Simulation summary

aqueous species TeOF(OH)2⁻, seesaw, singlet
functional: ωB97M-V/SMD//B3LYP-D4 with no outer waters
intrinsic atomic orbital charge on Te: 2.04 e
intrinsic atomic orbital charge on the F ligand: -0.76 e
mean intrinsic atomic orbital charge per hydroxide ligand: -0.56 e
intrinsic atomic orbital charge on the oxo ligand: -1.16 e
intrinsic atomic orbital charge on the most positive H: 0.397 e